Calculated properties

Calculations on CaGa$_2$SSe$_3$ (P1) with DFT-r2SCAN yield a theoretical E$_g$^dir of 2.982 eV.
Calculations on C$_4$H$_4$I$_2$ZnN$_2$ (C2/c) with r²SCAN+D3(BJ) yield a direction-averaged hole mass m$_h$ (harmonic mean) of 0.709 m_e, a Voigt–Reuss–Hill shear modulus of 9.24 GPa, a Young's modulus E in the Hill approximation of 23.53 GPa and a Poisson's ratio from the Hill-averaged bulk and shear moduli of 0.274.
With MACE-MPA-0 (machine-learned potential), we obtain for Ag$_2$CoNi$_2$Rh (Cm) a ΔH$_f$ of 0.21 eV per atom.
Calculations on MnRh$_4$Zr$_5$ (P4/mmm) with DFT-r2SCAN yield a theoretical density of 8.848 g/cm³, a mean nearest-neighbor separation of 2.804 Å, a lattice parameter a of 3.252 Å, a unit-cell parameter c of 16.37 Å and an average distance from the Zr site to its 14 nearest neighbors of 3.010 Å.
Calculations on AsBa$_2$GaPd$_6$ (R-3m) (-1% axial strain in the [0001] direction) with r²SCAN+rVV10 (remark: doubtful: the average over energy may be far from the value at the Fermi level itself, and can even change the other way) yield a N(E) within ~0.2 eV of E$_F$ of 0.284 states/eV per atom.
With SevenNet-0 (machine-learned potential), we obtain for BaSi$_2$ (P4$_3$32) ((001) plane strained biaxially by -0.75%) an E(ε) − E(0) of 0.031 meV per atom and a mean in-plane stress σ$_∥$ (positive = tensile) of -0.034 GPa.
Calculations on ScRh2Ga4 (R-3m) with PBEsol+DMFT yield a largest persistent d-electron local moment in the paramagnet of 0.033 μB, a maximum short-time (τ = 0) d-shell moment of 1.178 μB and an effective mass enhancement of 1.031.
With rVV10, we obtain for C$_2$H$_8$FN$_4$O$_4$P (Cc) (remark: doubtful) a m$_e$* of 3.39 m_e.
Calculations on C5H10CdN4O4S2 (P212121) (at 6 GPa) with mTASK (remark: doubtful) yield a m$_e$* of 4.68 m_e.
With DFT-r2SCAN, we obtain for GaLuO$_3$ (R3m) (at the lattice parameters of GaInO$_3$) a theoretical E$_g$^dir of 2.264 eV.
Calculations on Ag$_4$BaY (F-43m) (at the lattice parameters of BaYPt$_4$) with DFT-r2SCAN yield a mean nearest-neighbor separation of 2.910 Å and an average distance from the Ag site to its 6 nearest neighbors of 2.764 Å.
With rev-vdW-DF2, we obtain for MnSe$_2$ (P-3m1) a magnetic moment per atom of 0.91 μ_B/atom. In experiments on MnSe2 (P-3m1), the saturation moment per atom is 1.3 μB (monolayer, film, approximate, MBE-grown on GaSe-seeded GaAs).
Calculations on O$_2$Pb (Fm-3m) with DFT-r2SCAN yield a N(E) within ~0.2 eV of E$_F$ of 0.256 states/eV per atom and a mean Fermi velocity ⟨v$_F$⟩ of 2.118 10⁵ m/s.
With DFT-HSE06, we obtain for Nb$_{11}$Ti (Cmmm) (-1% axial strain in the [100] direction) a cell volume per atom of 17.7 A^3/atom.
Calculations on vacancy-ordered double perovskite Rb2TeCl6 (Fm-3m) with DFT-PBEsol yield a static k value of 9.6.
With DFT-r2SCAN, we obtain for Ru2RhNiAl4 (P4mm) a ΔH$_f$ of -0.84 eV per atom.